Computed values

| crystal | system | method | remark | minimum bond distance r_min(Rh–Rh) [Å] | length of the longest rhodium–rhodium bond [Å] | Rh–Ta bond length to the adsorbate [Å] |
|---|---|---|---|---|---|---|
| adsorbate-free Rh (111) facet | surface Rh atom (bonded to 9 Rh, and to Ta of the adsorbate; 0.2 Å above the adsorbate-free surface's top heavy atom) beside reacted Ta(NMe2)5 (split into C8H24N4Ta (on Rh) and C2H6N (on Rh)), coverage = 1.01/nm2 | r²SCAN+rVV10 | other products may be lower | 2.65 | 2.78 | 2.47 |